First-principles data

Crystal & Symmetry & System & Method & Remark & Minimum Ca–O distance at maximum stress among atoms that are neighbors in the unstrained crystal [Å] & max. Ca-O interatomic distance at max. stress (zero-strain neighbor list) [Å] \\
\hline
CaO & Fm-3m & in tension along [100], other stresses relaxed & DFT (r2SCAN) & past the first instability in r2SCAN & 2.34 & 2.82 \\